Simulation summary

- palladium dichloride (No. 14): HSE06 hybrid DFT theoretical direct band gap 2.63 eV
- Pb2YF7 (No. 79): r2SCANh theoretical direct band gap 5.64 eV, theoretical band gap in the presence of spin-orbit coupling 5.17 eV, density ρ 7.31 g cm⁻³, energy relative to competing phases 4 meV/atom
- PdIBr (Pmn21): HSEsol theoretical direct band gap 2.38 eV, density ρ 5.26 g cm⁻³, energy relative to competing phases 22 meV/atom
- LuAc2ScO6 (No. 14): HSE06 hybrid DFT theoretical direct band gap 5.69 eV, density ρ 8.75 g cm⁻³, energy relative to competing phases 11 meV/atom
- silver tetrachloroaurate (No. 14): HSE06 hybrid DFT theoretical direct band gap 1.95 eV
- Li4CoTeO6 (No. 5): r2SCAN+U theoretical direct band gap 3.12 eV
- cubic K2Sn2O3: HSE06 hybrid DFT theoretical direct band gap 1.89 eV
- DyB3O6 (C2/c): HSE06 hybrid DFT (remark: 4f levels left out) theoretical direct band gap 7.11 eV
- BaMgCdAs2 (I-4m2): HSE06 hybrid DFT theoretical direct band gap 1.02 eV
- Tl3VO4 (I-43m): HSE06 hybrid DFT theoretical direct band gap 3.43 eV
- Cs5(O2)2(OH)3·H2O (No. 1): HSE06 hybrid DFT theoretical direct band gap 2.27 eV
- M'-thulium tantalate: HSE06 hybrid DFT (remark: 4f levels left out) theoretical direct band gap 6.20 eV